Calculated properties

* Mg1 Mn1 (Pm-3m, No. 221): WC (remark: not the ground state) net spin moment 1.61 μB/atom
* ordered In<sub>0.5</sub>Ga<sub>0.5</sub>P<sub>0.75</sub>As<sub>0.25</sub> (R3m, No. 160), +1% uniaxial strain along [0001]: DFT (LDA) calculated smallest valence-to-conduction band gap at the same k-point 0.181 eV